Calculated properties

Crystal; Space group; Case; Functional; Remark; Result; measured
ZnAlSbTe; R3m; +1% uniaxial strain along [1-100]; r²SCAN; -; static dielectric constant κ 11.3; -
trigonal magnesium orthosilicate; P-3m1; -; GGA-PBEsol; -; "direction-averaged optical dielectric constant 2.896; long-wavelength index of refraction (isotropic average) 1.702; refractive index difference n_e − n_o 0.027"; "Mg2SiO4 (forsterite, Pnma): size of the birefringence = 0.035 (at 589 nm); Mg2SiO4 (olivine): refractive index = 1.651 (at 589 nm, mean index)"
monoclinic In3YSb2Se6; Cm; -; MACE-MPA-0 (machine-learned potential); -; "Hill-averaged shear modulus G_H 12.89 GPa; Hill Young's modulus E_H 33.35 GPa; Poisson's ratio (Hill) 0.294; longitudinal wave velocity of the polycrystalline aggregate 2.868 km s⁻¹; transverse acoustic velocity v_T in polycrystalline form 1.550 km s⁻¹; Debye temperature derived from elastic moduli 166.3 K"; -
triclinic AgAuN4Te2; P-1; -0.75% strain applied along the [010] axis; r2SCAN+D3(BJ); without LO-TO splitting; highest-frequency Γ mode without LO–TO splitting 2399 cm^-1; -
monoclinic K2CaSn2S4; C2/m; +3.6% biaxial strain parallel to (100), zero out-of-plane strain; HSE; -; calculated bandgap 1.59 eV; -
Y2RhNi; P4/mmm; -; PET-OMat-S (machine-learned potential); -; lowest Γ-point phonon frequency excluding acoustic modes (imaginary reported as negative) 81.47 cm^-1; -
monoclinic AgTe2S; Cm; -; GGA-PBEsol; -; "Poisson's ratio (Hill) 0.362; longitudinal wave velocity of the polycrystalline aggregate 3.059 km s⁻¹; transverse acoustic velocity v_T in polycrystalline form 1.423 km s⁻¹; Debye temperature derived from elastic moduli 163.7 K"; -
La3Y2Ta2O12; Cm; -; GGA-PBEsol; -; "transverse acoustic velocity v_T in polycrystalline form 2.970 km s⁻¹; Debye temperature derived from elastic moduli 407.1 K"; -
tetragonal BaSr2Ga; P4mm; -; r²SCAN; -; "phonon-limited in-plane resistivity ρ_ab at room temperature 46.18 μΩ·cm; phonon-limited resistivity along the c axis at room temperature 57.86 μΩ·cm; electron-phonon coupling strength λ 0.278; mean free path l_e of conduction electrons at room temperature 7.734 nm"; -
tetragonal Ca2CuIn; P4/mmm; fixed Ca2AgIn cell; LDA; doubtful; average Fermi velocity 4.685 10⁵ m/s; -
monoclinic Rb2YScS4; P2/m; -; DD-RSH-CAM+SOC; -; calculated smallest direct gap 3.723 eV; -
orthorhombic InGaAl2Sb4; Amm2; -; GGA-PBEsol; -; average volume per atom 30.3 Å³/atom; -
Zr4Cd; I4/mmm; -; MACE-MPA-0 (machine-learned potential); -; "Hill-averaged shear modulus G_H 28.60 GPa; Hill Young's modulus E_H 77.19 GPa; stiffness matrix element C11 134.2 GPa; stiffness matrix element C12 44.05 GPa; stiffness matrix element C13 77.31 GPa; stiffness matrix element C33 102.2 GPa"; -
monoclinic Zr6InGa2N3; C2/m; -; MACE-MPA-0 (machine-learned potential); -; average volume per atom 16.7 Å³/atom; -
hexagonal KBeAs; P-6m2; -; GGA-PBEsol; -; lowest Γ-point phonon frequency excluding acoustic modes (imaginary reported as negative) 107.0 cm^-1; -
tetragonal vanadium monoboride; I4_1/amd; -; OFR2; doubtful: it includes the strain energy of another functional's geometry; formation energy -0.87 eV/atom; VB (Cmcm): formation enthalpy = -138.49 kJ/mol, or -0.71768 eV/atom (298 K)
tetragonal SrLi2PtPb; I4mm; -; HSE; -; bulk modulus 36 GPa; -
trigonal CaLu2S3; P-3m1; -; GGA-PBEsol; -; average volume per atom 19.8 Å³/atom; -
rhombohedral GaAl3BP5; R3m; +2% biaxial strain parallel to (0001), zero out-of-plane strain; DD-PBE0; -; calculated bandgap 1.45 eV; -
orthorhombic calcium titanate; Imma; -; evGW0@r2SCAN; -; calculated smallest direct gap 4.380 eV; CaTiO3 (orthorhombic perovskite, Pnma): smallest direct gap = 3.5 eV (Gamma-Gamma, approximate)
orthorhombic Mo2CSi; Imm2; -; GGA-PBEsol; -; bulk modulus 291 GPa; -
tetragonal PtNi2Si3; P4/mmm; -; r2SCAN+rVV10; -; formation energy -0.20 eV/atom; -
monoclinic Cd3Zn2Se4Te; Cm; at 4 GPa; HISS; -; calculated smallest direct gap 2.097 eV; -
Ga2AlSbTe3; Cm; -; r²SCAN; -; "theoretical density 5.065 g cm⁻³; nearest-neighbor distance averaged over all atoms 2.608 Å; unit cell dimension a 14.18 Å; unit cell dimension b 4.242 Å; lattice parameter c 7.405 Å; conventional-cell β 98.97 °"; -